At the B3LYP-D4/C-PCM level, the second transition state in the aqueous oxidation of the Si-C bond of Si(OH)2F-CH3 (a cluster model of a low-k organosilicate) by HO2⁻ (3 further explicit waters, etchant at 1 mol/L, multistep oxidation; at this point: C-O forms, Si-C breaks, O-O breaks and H transfer) shows a distance between the central Si and the leaving C of 2.102 Å and an imaginary frequency magnitude of 555 cm-1. At the ωB97X-D3(BJ) level, the homogeneous gas-phase protolytic reaction between SiH(CH$_3$)$_2$(OCH$_3$) and CH$_3$OH producing SiH(CH$_3$)(OCH$_3$)$_2$ and CH$_4$ shows an internuclear separation of the reacting Si–C bond in the first reactant of 1.87 Å, a MBO of the reacting Si–C bond in reactant 1 of 1.11, a Hirshfeld charge q_Si in reactant 1 of 0.41 e, a d(H–O) of the reacting bond in the second reactant of 0.96 Å and a Mayer bond order in reactant 2 of the H–O bond involved in the reaction of 0.98. According to ωB97X-D3(BJ), an intermediate in the gas-phase ligand-exchange reaction Rh(CH$_2$CHCH$_2$)(CO)$_2$ + SiCl(CH$_3$)$_3$ → RhCl(CO)$_2$ + Si(CH$_2$CHCH$_2$)(CH$_3$)$_3$ (S = 0, its only reacting bonds being the original Rh–C and the newly formed Rh–Cl) has a d(Si–C) for the bond formed by the reaction of 3.25 Å and a Si–C Mayer BO (bond made in the reaction) of 0.08. According to B3LYP-D4/C-PCM, the first transition state in the aqueous cleavage of the Si-C bond of Si(OH)3-CH3 (a cluster model of a low-k organosilicate) by F⁻ (2 further explicit waters, etchant at 1 mol/L, associative path; at this point: Si-F forms) has a distance between the central Si and the leaving C of 1.861 Å, an imaginary frequency magnitude of 153 cm-1, a forming Si–F bond distance of 2.193 Å and a bond angle between the attacking and departing groups of 84 deg. According to ωB97X-D3(BJ), the reactant complex of the gas-phase reaction Ru(C2H5)Cp(CO)2 + Si(OH)3(Si(OH)3) → Ru(Si(OH)3)(C2H5)(CO)2 + Si(OH)3(cyclo[CHCHCHCHCH]) (singlet; second reactant: a molecular model of an oxygen vacancy, which is an Si-Si bond; surface modeled: silica) has a d(Si–C) for the bond formed by the reaction of 4.08 Å and a Si–C Mayer BO (bond made in the reaction) of 0.00. At the B3LYP-D4/C-PCM level, the first transition state in the aqueous cleavage of the Si-C bond of Si(OH)2-CH2 in the ring Si(OH)2CH2(SiH2CH2) (a cluster model of SiC or SiCO) by F⁻ (3 further explicit waters, etchant at 1 mol/L, associative path; at this point: Si-F forms) shows a distance between the central Si and the leaving C of 1.897 Å, an imaginary frequency magnitude of 145 cm-1, a forming Si–F bond distance of 2.186 Å and a bond angle between the attacking and departing groups of 88 deg. At the B3LYP-D4/C-PCM level, the intermediate in the aqueous cleavage of the Si-C bond of SiF3-C2H5 (a cluster model of a low-k film, as made or after a plasma) by water (3 further explicit waters, in pure water, associative path; at this point: adduct) shows a distance between the central Si and the leaving C of 1.863 Å, a Si-O bond length (entering group) of 1.930 Å and a ∠(new ligand–central atom–leaving group) of 94 deg. At the ωB97X-D3(BJ) level, the transition state of the gas-phase insertion SiH(CH3)3 + SiCl2 → CH3SiH(CH3)SiCl2CH3 (singlet path) shows a length of the Si-C bond being cleaved of 2.21 Å, a Mayer bond index of the breaking Si···C bond of 0.52, an interatomic distance of the nascent Si-Si bond of 2.38 Å, a Mayer bond order for the newly forming silicon–silicon bond of 0.67, a forming Si–C bond length of 2.14 Å and a Mayer bond order of the developing silicon–carbon bond of 0.65.